{"compound": "YCuAs", "space_group": "P63/mmc, No. 194", "method": "DFT (LDA)", "average volume per atom [Å^3/atom]": 17.8}